First-principles data

Within TASK, the Al-for-Si substitution at an undercoordinated Si site (three Si–N back bonds, one dangling bond) near the interface in SiO2-capped Si3N4 (2.0 Å from interface 1 on the amorphous Si3N4 side) (remark: one site in one model; a metastable level in HSE06; the glass itself may hold the carrier; a nearby site is lower; a lower state of another sort isn't counted; the same calculation in HSE06 missed its lab check) is found to have an ε(-1/-2) − E_VBM, a-Si3N4 of 3.96 eV and an ε(-2/-3) − E_VBM, a-Si3N4 of 3.77 eV.